Compound & System & Method & Average volume per cation in the transition-state structure [Å^3] & Calculated bandgap energy (at the transition state) [eV] \\
\hline
polar Pca2₁ phase of HfO₂ with 6.25 cat.% La and compensating vacancies on 1.56% of O sites & (001) thin film, in-plane biaxial strain +3%, one Hf₃₀La₂O₆₃ quasirandom supercell, homogeneous ferroelectric switching along the Pbcm path in which O²⁻ penetrates the cation planes & r2SCAN+rVV10 & 34.10 & 3.51 \\